{"formula": "Pa2S5", "sg": "C2/c", "xc": "HSE06", "theoretical lowest direct bandgap [eV]": 1.06, "theoretical fundamental gap including spin–orbit effects [eV]": 0.94, "theoretical lowest direct bandgap including spin-orbit interaction [eV]": 0.94}
{"formula": "Pt2Cm2O7", "sg": "Fd-3m, no. 227", "xc": "r²SCAN", "largest spin magnetic moment in an atom-centered sphere [μB]": 6.27, "average spin splitting in the highest 1 eV of occupied states [eV]": 0.061, "splitting between spin-up and spin-down bands averaged over the bottom 1 eV of empty states [eV]": 0.031, "energy difference E_non-AM − E_AM between the most stable non-altermagnetic and altermagnetic orders [meV per magnetic atom]": 0.0}
{"formula": "Pd1 Ru2 V1", "sg": "P4/mmm, no. 123", "xc": "r²SCAN", "theoretical E_g [eV]": 0.00}
{"formula": "B6 V1 Zr2", "sg": "P6/mmm, no. 191", "xc": "r²SCAN", "4d orbital population per Zr atom (occupied states)": 3.0, "centroid of the occupied Zr 4d PDOS (E_F = 0) [eV]": -4.01, "3d orbital population per V atom (occupied states)": 3.8, "centroid of the occupied V 3d PDOS (E_F = 0) [eV]": -2.52, "2p orbital population per B atom (occupied states)": 2.5, "centroid of the occupied B 2p PDOS (E_F = 0) [eV]": -5.09}
{"formula": "Au1 Ba1 Sc1", "sg": "P4/nmm, no. 129", "xc": "r²SCAN", "ρλ figure of merit along the worst transport axis [×10⁻¹⁶ Ω m²]": 35.0}
{"formula": "Ag1 Eu1 O4 Ti1", "sg": "Pbcm, no. 57", "xc": "r²SCAN", "average Bader volume of Ag [Å3]": 18.5, "average Bader volume of Eu [Å3]": 14.7, "average Bader volume of Ti [Å3]": 7.0, "average Bader volume of O [Å3]": 12.4}
{"formula": "Cu1 Ir2 Nb1", "sg": "I4/mmm, no. 139", "xc": "r²SCAN", "Ir–Cu nearest-neighbor distance [Å]": 2.70, "Nb–Ir nearest-neighbor distance [Å]": 2.70}
{"formula": "Cu1 F6 Li1 Sr1", "sg": "P312, no. 149", "xc": "r²SCAN", "electric field gradient V_zz at Li [×10²¹ V/m²]": 0.00, "electric field gradient V_zz at Sr [×10²¹ V/m²]": -4.36, "asymmetry parameter of the electric field gradient at Sr": 0.00, "magnitude of the Sr quadrupole coupling constant [MHz]": 32.2, "highest-frequency Sr NQR line [MHz]": 5.36, "electric field gradient V_zz at Cu [×10²¹ V/m²]": 0.27}
{"formula": "Rb3LaNp2O9", "sg": "P-3m1", "xc": "r²SCAN", "m_e* (DOS) [m₀]": 8.3, "effective DOS N_c (T = 300 K) [cm⁻³]": 6e+20, "energy separation to the next conduction band of the same spin [eV]": 0.00, "hole density-of-states effective mass [m₀]": 39, "N_v at room temperature [cm⁻³]": 6.1e+21, "separation of the two highest valence bands in the VBM spin channel [eV]": 0.42}
{"formula": "Be1 Cl2 H6 N2", "sg": "P21/c, no. 14", "xc": "r²SCAN+rVV10 shifted to the HSE06 gap", "long-wavelength limit of the optical refractive index n_∞": 1.59, "ε_∞": 2.54, "RI at 589 nm": 1.61, "static electronic birefringence": 0.005, "birefringence Δn at 589 nm": 0.005, "ν_d": 58}
{"formula": "Sr2Cd(BO3)2", "sg": "C2/m", "xc": "r²SCAN", "E_above_hull [meV atom⁻¹]": 0.0, "cohesive energy per atom [eV atom⁻¹]": 5.81, "density [g/cc]": 4.95}
{"formula": "C14H14N6O", "sg": "Cc, no. 9", "xc": "r²SCAN+rVV10", "average Bader volume of C [Å3]": 10.8, "average Bader volume of H [Å3]": 6.0, "average Bader volume of O [Å3]": 13.8, "average Bader volume of N [Å3]": 12.3}